Calculated properties

monoclinic Rh₂GeAs in P2₁/m; DFT-r2SCAN; abs. cross section per particle volume (small sphere in water, 400–700 nm) 10 μm²/μm³; abs. cross section per particle volume (small sphere in water, 700–1350 nm) 3.3 μm²/μm³
Mg4RhAg3 in P4/mmm; DFT-r2SCAN; abs. cross section per particle volume (small sphere in water, 400–700 nm) 19 μm²/μm³; abs. cross section per particle volume (small sphere in water, 700–1350 nm) 2.8 μm²/μm³
monoclinic La₆Ge₃TeS₂ in C2/m; r2SCAN+rVV10; abs. cross section per particle volume (small sphere in water, 400–700 nm) 14 μm²/μm³; abs. cross section per particle volume (small sphere in water, 700–1350 nm) 7.5 μm²/μm³
hexagonal ZrMn₃B₂ in P6/mmm; DFT-r2SCAN; abs. cross section per particle volume (small sphere in water, 400–700 nm) 14 μm²/μm³; abs. cross section per particle volume (small sphere in water, 700–1350 nm) 5.2 μm²/μm³